Computed values

We ran r2SCAN on neutral interstitial O (Oᵢ) in Mg₃PtPd₂Zn₃ (space group P6̄2m) (27-site supercell) and found that its density of states within about 0.4 eV of the Fermi level is 0.289 states/eV per atom.